DFT results

When the reaction MoOCl4* + Si* → MoOCl3* + SiCl* on Mo(321) is calculated with optB88-vdW//rev-vdW-DF2 (remark: this method puts whole depositions too far uphill), the energy of reaction with all species adsorbed separately is -0.24 eV.
We ran RPBE//rev-vdW-DF2 on SiClCH₃(ads) → SiCH₃(ads) + Cl(ads) on the Ru(0001) surface (remark: not checked against measurements) and found that its energy of reaction with all species adsorbed separately is -0.65 eV.